CsZnGaAs2 [C2/m] / HSE06 / computed band gap 0.96 eV
BaH₂Cl₄ [Fddd, orthorhombic] / HSE06 / computed band gap 6.93 eV
barium hafnium ruthenium oxide (BaHfRuO₆) [P312, trigonal] / HSE06 / computed band gap 1.29 eV
IrSbBr₆ [C2, monoclinic] / HSE06 / computed band gap 2.23 eV
intermetallic Ca₈Cu₂Al [C2/m, monoclinic] / r²SCAN / computed band gap 0.00 eV
yttrium scandium telluride (YScTe₂) [P3̄m1, trigonal] / r²SCAN+rVV10 / computed band gap 0.00 eV
NiAlAtO₆ [P4₂nm, tetragonal] / HSE06 / computed band gap 1.03 eV
Hg3VTe2F6 [C2/m] / HSE06 / computed band gap 3.07 eV
barium terbium silver sulfide (BaTbAgS₃) [C2/m, monoclinic] / HSE06 (remark: 4f levels left out) / computed band gap 1.81 eV
intermetallic SrAu₂ [I4₁/amd, tetragonal] / r²SCAN / computed band gap 0.00 eV
DyTmO₂(CN₂) [P3m1, trigonal] / r²SCAN (remark: 4f levels left out) / computed band gap 4.39 eV
zirconium vanadium sulfide (ZrV₃S₆) [P6₃22, hexagonal] / HSE06 / computed band gap 0.96 eV